DFT results

| formula | case | functional | remark | result |
|---|---|---|---|---|
| bare monoclinic HfO2(001) | Cl atom (bonded to Cl, and to O and Hf of the surface) of intact adsorbed Cl2, coverage 0.95 per nm² | r2SCAN on r2SCAN+rVV10 geometries | the surface is metastable, as it has a lower form; partly dissociated, with a bond stretched by over 18%; at best metastable, as a reacted form is lower; a bond of the surface opens | ground-state Bader charge of Cl 0.04 e |
| clean silicon (111) surface with its 2×2 adatom–rest-atom reconstruction | Cl atom (bonded to Hf; Cl-Hf 2.37 Å; one of 2 alike) of intact adsorbed HfCl4, surface coverage 0.65 nm⁻² | r2SCAN on r2SCAN+rVV10 geometries | the real surface's full reconstruction is left out; partly dissociated, with a bond stretched by over 18%; at best metastable, as a reacted form is lower | ground-state Bader charge of Cl -0.64 e; Bader charge on core-ionised Cl, counting the hole's positive charge 0.04 e; ΔN_Bader of the adsorbate (core-hole state minus ground state, overestimates charge transfer) 0.26 |